| Formula | Symmetry | System | Theory | Remark | Result |
|---|---|---|---|---|---|
| SiC | F-43m, #216 | Na_i at the Si core of the Lomer edge dislocation, Burgers vector 1/2⟨110⟩, line along ⟨110⟩, glide plane (001), core structure: 5/7 ring, one defect per 12.3 Å of line | r2SCAN meta-GGA | this method missed its lab check in Si; the crystal between the cell's cores is strongly sheared | binding energy to the dislocation (positive = attractive) at a Fermi level 0.34 eV above the VBM 5.06 eV; binding energy to the dislocation (positive = attractive) at a Fermi level 1.66 eV above the VBM 5.06 eV |
| N_O defect in a-Ga-Zn-O (Ga/Zn = 1/1) | - | site-averaged | HSE06 hybrid DFT | a learned potential made the glass; not checked against measurements, and a related check on crystals missed; a single hole may be bound too weakly | correlation energy U including structural relaxation 0.35 eV |
| α-cristobalite SiO2(101) with 4.9 NH2 per nm² | - | band of the N-H stretch of weakly hydrogen-bonded NH2 bonded to Hf and Si (the lower in wavenumber of 2 such; one mode per cell) at the reacting site after the step N-H* + Hf(NEtMe)4 → N-Hf(NEtMe)3* + HNEtMe, 1.6 nm² cell | DFT (PBEsol) | such values missed their lab check in r2SCAN+rVV10; one of several forms of this termination; the product may have lower forms | band position (harmonic approximation) 3085 cm^-1 |
| Ta2AlC | P63/mmc | Nb migration by the vacancy mechanism, on Al's site, paired with a vacancy of Al | r2SCAN meta-GGA | - | magnetic moment of Nb in the lowest-energy state 0 μB; ground-state relaxation volume 4.1 Å³; shortest Nb–Ta interatomic distance in the most stable configuration 2.87 Å; shortest Nb–Al interatomic distance in the most stable configuration 3.01 Å |
| InGaZnO4 (amorphous, quench rate = 3 K/ps) | - | O atom (neighbours Ga at 1.80 Å (which has 4 O), Zn at 1.94 Å (4 O), Zn at 1.99 Å (5 O); 3.3 Å from the defect) at an O vacancy (charge 0; the missing O was bonded to 2 In, 1 Ga and 1 Zn; nearest metals Ga at 1.5 Å, Zn at 1.8 Å, In at 2.0 Å, In at 2.5 Å and Zn at 3.3 Å), 1 eV smearing, energy calibration from the experimental ZnO peak position | r2SCAN with half a core hole | such values missed their lab check; a learned potential made the glass | oxygen K-edge XAS onset (0.25 Mb cross-section threshold) 531.84 eV; center of mass of the O K-edge XAS spectrum between 528 and 548 eV 539.02 eV; X-ray absorption peak energy Ep (O K edge, 1st of 3 peaks) 535.8 eV; energy of the 2nd of 3 maxima in the oxygen K-edge X-ray absorption spectrum 538.0 eV; energy position of peak 3 of 3 in the O K-edge absorption spectrum 543.5 eV |
| TiRu | Pm-3m, #221 | Sb diffusing by the vacancy mechanism, occupying the Ru lattice site, associated with a missing Ru atom | PBEsol on r2SCAN geometries | not checked against measurements; a structure wasn't relaxed in its final electronic state; an upper bound; activation energies built on it missed their lab check | barrier to long-range 3D migration 4.22 eV; energy of the highest solute–vacancy exchange transition state above the lowest-energy solute–vacancy pair 1.49 eV |
| ZrHfO4 | P-1, #2 | interstitial Co, ordered alloy | HSE06 hybrid DFT | a lower state may be missing; less sure for a partly filled d or f shell; the host's gap may be too narrow; this method missed its lab check | triple donor level (3+/2+) above Ev 1.20 eV; triple donor level (3+/2+) below Ec 4.25 eV; double donor level (2+/+) above Ev 3.08 eV; double donor level (2+/+) below Ec 2.37 eV; donor level (+/0) above Ev 4.51 eV; donor ionization energy (+/0) 0.93 eV |
| zircon-type HfSiO4 | - | vanadium-on-Hf substitution | r2SCAN meta-GGA | - | V site-projected magnetic moment inside the PAW augmentation sphere, defect charge -2 2.66 μB |
| otherwise clean Ge(001)-2×1 | - | reaction Cl* + H* → HCl(g) (recombinative desorption) at facing atoms of two dimer rows (Ge-Cl and Sn-H), 2.56 nm² cell | transition-state theory on RPBE//r2SCAN+rVV10 | r2SCAN+rVV10 missed its lab check on barriers | log₁₀ of the first-order rate constant for barrier crossing at 300 °C, in s⁻¹ 5.6; log₁₀ of the first-order rate constant for barrier crossing at 400 °C, in s⁻¹ 6.7; log₁₀ of the first-order rate constant for barrier crossing at 500 °C, in s⁻¹ 7.5 |
| O2/WC(0001) (W-terminated, clean) | - | intact molecule, surface coverage 1.14 nm^-2 | r2SCAN+rVV10 | at best metastable, as a reacted form is lower in r2SCAN+rVV10 | Bader charge on the adsorbate (net, positive for electron loss) -0.62 e; work function change upon adsorption 0.36 eV; size of the Hirshfeld-partitioned spin moment on the adsorbed species 0.55 μB |
| α-Al2O3 | R-3c | Ga on Al's site next to N on O's site, charge +3, C1 symmetry, atom: the defect's N, with 2 O and 3 Al as neighbours | r2SCAN meta-GGA | - | ωE (stiffest axis, all other atoms clamped) 755 cm^-1; single-atom vibrational frequency along the axis of intermediate stiffness with all other atoms frozen 615 cm^-1; Einstein-oscillator wavenumber ν̃_E for one atom vibrating along its axis of smallest force constant in an otherwise rigid lattice 586 cm^-1 |
| gaseous SiCl3(OCH2CF3) | - | name: trichloro(2,2,2-trifluoroethoxy)silane | G0W0@ωB97X-D3(BJ)//ωB97X-D3(BJ) | not checked against measurements | binding energy of the occupied level numbered 19 from the HOMO, degenerate sets counted once 20.6 eV; binding energy of the occupied level numbered 20 from the HOMO, degenerate sets counted once 22.9 eV; binding energy of the occupied level numbered 21 from the HOMO, degenerate sets counted once 25.6 eV; binding energy of the occupied level numbered 22 from the HOMO, degenerate sets counted once 25.9 eV; binding energy of the occupied level numbered 23 from the HOMO, degenerate sets counted once 26.9 eV; binding energy of the occupied level numbered 24 from the HOMO, degenerate sets counted once 33.0 eV |
| amorphous SiO_x network with stoichiometry x = 1.5 (represented by Si44O66) | - | one Ar atom, at one cell's bottleneck, in a ring of 8 Si and 7 O atoms, centred 2.11 Å from the nearest atom of the undisturbed glass, closest contact Ar to O 2.58 Å | PBE0-D3(BJ) on r2SCAN+rVV10 geometries | not checked against measurements; the glass is a bond-switching model | permeation barrier (highest point on the lowest-barrier path through the glass, relative to the free gas) 1.24 eV; ETS − E_min for diffusion (TS: highest point of the easiest path through the glass, min: lowest-energy site) 1.45 eV |
| ZnF2(101) | - | top Zn atom (originally bonded to 5 F) carrying 2 acac (the surface has 2 F fewer), 1.32 nm² cell | r2SCAN+rVV10 | a state may be metastable | Bader atomic charge of Zn 1.50 e; sum of the Bader charges of the ligands -1.29 e; displacement of the Zn atom toward the vacuum 0.39 Å; shortest bond distance from the Zn atom to the surface 2.00 Å; residual coordination number of the Zn atom to the surface 3 |
| Rh(hfac)(CO)2* → Rh(hfac)(CO)* + CO* step on a rhodium(111) surface precovered with 7.6 oxygen atoms per nm² | - | 1.57 nm² cell, hfac: hexafluoroacetylacetonate | harmonic transition-state theory on RPBE//rev-vdW-DF2 | the layer rearranges into a higher form than its reference, and a lower one may exist; the layer has a lower arrangement that the search missed; the search may have missed a lower arrangement of the layer; may be too fast, as any rise to the separated fragments isn't counted; the reactant is unbound in this method, so this means little | base-10 logarithm of the forward reaction rate constant in s⁻¹ at 200 °C 6.6; base-10 logarithm of the forward reaction rate constant in s⁻¹ at 300 °C 7.8; base-10 logarithm of the forward reaction rate constant in s⁻¹ at 400 °C 8.6 |
| BHOC(CH3)(CHC(CH3)(O))* → BOC(CH3)(CHC(CH3)(O))* + H* on Mo(111) | - | - | optB88-vdW//rev-vdW-DF2 | the same calculation in rev-vdW-DF2 missed its lab check | barrier height from the adsorbed reactant to the transition state 0.23 eV |